When interstitial Pt in zinc-blende GaAs in F-43m (charge +1, spin 1/2, about C1 symmetry, nucleus: Pt with 3 As at 2.36 to 2.62 Å and 3 Ga at 2.43 to 2.73 Å, part of the defect, 2.36 Å from the atom with the most spin) is calculated with PBEsol on HSE06 geometries (remark: transition-metal guests' couplings missed their lab check; much of the isotropic part may be the PAW potential's error; the orbital term is left out, and may be large), the average of the three principal values of the ¹⁹⁵Pt hyperfine tensor is -258 MHz.
When an N atom (in C3H8N; bonded to 2 C, and to Ti of the surface) of the adsorbed product of the step Zr(NEtMe)4 → Zr(NEtMe)3* + NEtMe* on pristine TiN(100) (0.86 nm⁻² coverage) is calculated with r2SCAN ΔSCF on r2SCAN+rVV10 geometries (remark: not checked against measurements; the product may have lower forms; the hole is probably overscreened in this small cell), the core-level N 1s binding-energy shift (relative to N bonded to 2 C and Zr in gaseous Zr(NEtMe)4, after adding the adsorbate-free surface's work function) is -2.02 eV and the final-state (screening) part of the N 1s shift (relative to N bonded to 2 C and Zr in gaseous Zr(NEtMe)4, after adding the adsorbate-free surface's work function) is -1.93 eV.
When a C atom (in C6H14NSi; bonded to 3 H and Si; one of 2 alike) of the adsorbed product of the step O-H* + SiMe3(NC4H8) → O-SiMe2(NC4H8)* + CH4 on α-cristobalite SiO2(101) surface with 4.9 single silanol groups per nm² (0.61 nm⁻² coverage) is calculated with PBEsol ΔSCF on r2SCAN+rVV10 geometries (remark: not checked against measurements; the product may have lower forms), the core-level C 1s binding-energy shift (relative to C bonded to 3 H and Si in gaseous SiMe3(NC4H8)) is 0.31 eV.
When Ga at the bcc Mo Σ5 (310)[001] symmetric tilt GB (minimum-energy interstitial configuration, one solute per 0.78 nm²) is calculated with DFT-r2SCAN (remark: this method missed its lab check), the dopant or impurity segregation energy, bulk Mo substitutional site as zero (negative if trapped) is 0.91 eV.
When Si at the Y position next to Zr at the Y position in bixbyite yttrium sesquioxide (charge 0, C1 symmetry, local vibrational mode: the 3rd highest of 3) is calculated with PBEsol at r2SCAN's lattice (remark: its lab check passed, but had no case like this), the harmonic wavenumber ν̃ is 671 cm⁻¹.
We ran DFT-r2SCAN on an O atom (bonded to 3 Ga; 3.87 Å from the defect) at interstitial H (charge +1; as a hydroxyl; nearest metals Ga at 2.2 Å, Ga at 2.4 Å, Ga at 2.6 Å, Ga at 3.1 Å and Zn at 3.3 Å) in Ga-Zn-O in the amorphous phase (Ga:Zn at. ratio 2:1) (remark: such values missed their lab check; a learned potential made the glass) and found that its C_Q (e²qQ/h) of ¹⁷O is 5.01 MHz and its quadrupole asymmetry parameter η is 0.89.
We ran r2SCAN on HSE06 geometries on Si on Hf's site next to interstitial Li in monoclinic HfO2 in P21/c (charge 0, spin 1/2, about C1 symmetry, nucleus: O with 1 Si at 1.64 Å and 2 Hf at 2.10 to 2.18 Å, 1.64 Å from the atom with the most spin) (remark: this charge is never the stable one; in a test radical the isotropic part was over 25% off the all-electron value) and found that its ¹⁷O isotropic hyperfine coupling constant is -42.9 MHz and its anisotropic part b of the ¹⁷O hyperfine interaction (A∥ = a_iso + 2b) is -9.54 MHz.
When an O vacancy holding one H (charge 0; as H on metal; the missing O was bonded to 2 In, 1 Ga and 1 Zn; nearest metals Zn at 1.9 Å, Ga at 2.0 Å, In at 2.5 Å, In at 3.0 Å and In at 3.6 Å) in a-In–Ga–Zn–O with cation ratio In:Ga:Zn = 3:2:1 is calculated with LAK on r2SCAN geometries (remark: not checked against measurements; a learned potential made the glass; it may ionize in a larger cell; this form is never the stable one in HSE06), the standard deviation of the complete electron paramagnetic resonance line shape from hyperfine coupling to indium, gallium and hydrogen nuclei is 131.5 mT, the standard deviation σ of the entire In, Ga and H hyperfine pattern in ESR after removing the nucleus with the largest contribution is 73.3 mT and the spin participation ratio (as a fraction of a cell of about 170 atoms) is 0.032.
When the gas-phase reaction MoH2Cp2 + SiCl(OSiH3)3 → MoHCp2Cl + SiH(OSiH3)3 (second reactant: a molecular model of a chloride; surface modeled: silica) is calculated with ωB97M-V//ωB97X-D3(BJ) (remark: not checked against measurements), the enthalpy of reaction at 298 K is 44.8 kJ mol⁻¹, the ΔG_rxn (100 °C, 1 bar) is 47.4 kJ mol⁻¹, the ΔG_rxn (200 °C, 1 bar) is 47.7 kJ mol⁻¹, the ΔG_rxn (300 °C, 1 bar) is 47.9 kJ mol⁻¹ and the ΔG_rxn (400 °C, 1 bar) is 48.1 kJ mol⁻¹.
We ran LAK with a full core hole on r2SCAN geometries on an O atom (neighbours Zn at 1.89 Å (which has 4 O), Zn at 1.92 Å (4 O), Zn at 1.95 Å (4 O), Zn at 2.39 Å (5 O)) in In-Zn-O in the amorphous phase (In:Zn at. ratio 1:5) (quenched sample no. 2, free of defects, convolved with a 1 eV broadening function, energies calibrated on the observed peak of ZnO) (remark: not checked against measurements; a learned potential made the glass) and found that its cross section at the 1st of 2 maxima in the O K-edge NEXAFS spectrum is 0.75 Mb and its peak absorption cross section at the oxygen K edge (2nd peak out of 2) is 1.02 Mb.
We ran binary-encounter-Bethe (BEB) theory on G0W0 levels//ωB97X-D3(BJ) on gaseous GeFCl (name: chlorofluorogermylene) (remark: this method missed its lab check) and found that its peak value of the total electron ionisation cross-section Q_ion is 7.68 Å².
We ran rev-vdW-DF2 on the reaction PF2O* → PF2* + O* on Rh(100) (remark: this method missed its lab check) and found that its energy barrier for the surface reaction from the adsorbed initial state is 1.23 eV.
We ran PBEsol on HSE06+D3(BJ) geometries on interstitial H (charge +1; 0.5 Å into the amorphous HfO2 from the interface; nearest its centre are H at 0.0 Å, O at 1.0 Å and O at 2.3 Å) in a stack of amorphous HfO2 on single-layer WS2 (remark: atoms' shifts narrowly missed their lab check; one small model of the interface) and found that its initial-state O 1s XPS shift produced by the defect at a single atomic site 1.0 Å from its center is 1.41 eV, its initial-state O 1s XPS shift produced by the defect at a single atomic site 2.3 Å from its center is 0.35 eV, its initial-state S 2p XPS shift produced by the defect at a single atomic site 2.4 Å from its center is 0.20 eV, its initial-state Hf 4f XPS shift produced by the defect at a single atomic site 2.8 Å from its center is -0.02 eV, its initial-state Hf 4f XPS shift produced by the defect at a single atomic site 2.9 Å from its center is 0.58 eV and its initial-state S 2p XPS shift produced by the defect at a single atomic site 2.9 Å from its center is 0.06 eV.
When the reaction TiCl4(g) + 5/2 SiH3N(CH3)2(g) → TiSi2(s) + 5/2 CH3NCH2(g) + 1/2 SiCl2(g) + 7/2 H2(g) + 3 HCl(g) is calculated with r2SCAN+rVV10//rev-vdW-DF2 (remark: this method missed its lab check, putting depositions too far uphill), the ZPE-uncorrected reaction energy (electronic energies only) is 7.14 eV, the Gibbs reaction energy at 200 °C, all gases at 1 bar each is 2.96 eV, the Gibbs reaction energy at 300 °C, all gases at 1 bar each is 2.22 eV and the Gibbs reaction energy at 400 °C, all gases at 1 bar each is 1.46 eV.
We ran ωB97X-D3(BJ) on the gas-phase ligand exchange MoOF4 + SiCl4 → MoOClF3 + SiCl3F and found that its Mo-Cl bond length in the first product (bond formed by the reaction) is 2.26 angstrom, its Mayer bond order (MBO) of the newly formed Mo–Cl bond in the first product is 1.08, its Hirshfeld charge of Mo in the first product is 1.05 e, its length of the new silicon–fluorine bond in the second reaction product is 1.58 angstrom, its MBO of the newly formed Si–F bond in product 2 is 1.18 and its Hirshfeld charge at the Si center of the second product is 0.42 e.
When W at the Hf position in hafnon (hafnium(IV) silicate) (optimal growth conditions for doping, W at -0.04 eV and Hf at -5.38 eV on a chemical-potential scale where the pure elements are 0) is calculated with r2SCAN with HSE06 band edges (remark: an unsure finite-size correction; not checked against measurements), the formation energy at the VBM for charge state -4 is 26.72 eV.
We ran PBEsol on r2SCAN geometries on Cr migration by the vacancy mechanism in TiB2 in P6/mmm (on Ti's site, paired with a vacancy of Ti) (remark: not checked against measurements; activation energies built on it missed their lab check) and found that its E_m in the (001) plane is 5.95 eV, its upper bound on the 3D migration barrier is 8.95 eV and its energy of the highest solute–vacancy exchange transition state above the lowest-energy solute–vacancy pair is 5.54 eV.
When S at the C position next to a C interstitial in 4H-carborundum (hexagonal C site, spin moment 1 μB in charge state +1 and 0 μB in charge state 0, metastable in charge state +1) is calculated with DFT-HSE06 (remark: it has rearranged away from the named sites; such barriers missed their lab check, and real ones can be far lower), the classical electron capture barrier at charge +1 from the configuration coordinate diagram is 2.42 eV, the classical hole capture barrier at charge 0 from the configuration coordinate diagram is 0.04 eV and the hole capture barrier from Marcus theory (initial charge state 0) is 0.03 eV.
We ran DD-r2SCAN on C on N's site in h-BN in P63/mmc (net spin 0 μB at charge +1 and 1 μB at charge 0) and found that its offset ΔQ of the potential energy curve minima for charge states +1 and 0 is 0.58 amu^½ Å and its maximum atomic displacement between charge states +1 and 0 is 0.04 angstrom.
When Zn2SnO4 (P4122) doped with Ti on 3.12% of the Zn sites (7.7×10²⁰ cm⁻³) (ordered array of neutral impurities, 6 nearest-neighbor O, pure host's r2SCAN lattice, spin-orbit coupling neglected) is calculated with TASK on r2SCAN geometries (remark: the same calculation in HSE06 missed its lab check), the calculated change in the gap between the host-like VBM and CBM on doping is -0.016 eV.
When Ga at the Si position in TiSi (titanium monosilicide) in Pnma is calculated with optB86b-vdW on r2SCAN geometries (remark: not checked against measurements), the dissolution energy of Ga with elemental bulk Ga and Si as reference states is 0.58 eV.
We ran RPBE//rev-vdW-DF2 on atomic C adsorbed on Si-terminated NiSi2(111) precovered with 15.6 Si per nm² (1.15 nm² cell) (remark: the same calculation in rev-vdW-DF2 missed its lab check on clean surfaces; the surface itself rearranges; an adsorbed state may be short-lived) and found that its formation energy w.r.t. CH4(g) + H2(g) is 3.41 eV and its weakening of adsorption relative to the clean surface (positive if weaker) is 0.07 eV.
We ran DFT-r2SCAN on a freestanding 1.52-nm-diameter nanowire oriented along the [111] direction of Ir (iridium) in Fm-3m (85 atoms per period) and found that its N(E_F) is 1.10 states/(eV atom).
When Cu migration by the vacancy mechanism in Mo3Al in Pm-3n (on Mo's site, paired with a vacancy of Mo) is calculated with PBEsol on r2SCAN geometries (remark: not checked against measurements), the solute–vacancy binding energy (positive = attractive) is 0.75 eV.